Simulation summary

We ran DFT (LDA) on the (100) surface plane of tetragonal BeZn3S4 (space group I-42m) (film thickness 10.5 Å) and found that its IP is 6.52 eV. When the (10-10) surface of Ga5AlN3As3 (space group P31m) (5.3 Å film) is calculated with HISS (remark: doubtful: this k-mesh is coarse for a metal), the IP is 5.72 eV.